Calculated properties

Formula	Symmetry	System	Method	Remark	¹⁰¹Ru Fermi-contact hyperfine parameter [MHz]	¹⁰¹Ru uniaxial hyperfine parameter (A∥ − A_iso)/2 [MHz]
alpha-aluminum oxide	-	Ru at an interstitial site (Ru_i), charge -1, spin 1/2, about C1 symmetry, nucleus: Ru with 4 O at 2.01 to 2.52 Å and 3 Al at 2.19 to 2.28 Å, part of the defect and with the most spin	PBEsol on HSE06 geometries	transition-metal guests' couplings missed their lab check; this charge is never the stable one; the orbital term is left out, and may be large	-131	24.7
tetragonal SrTiO3	I4/mcm	Ru on Ti's site, charge +2, spin 1, about C1 symmetry, nucleus: Ru with 6 O at 1.86 to 1.97 Å, part of the defect and with the most spin	DD-PBE0 on HSE06 geometries	transition-metal guests' couplings missed their lab check; some of the distortion may be the host's own; the orbital term is left out, and may be large	64.4	-15.0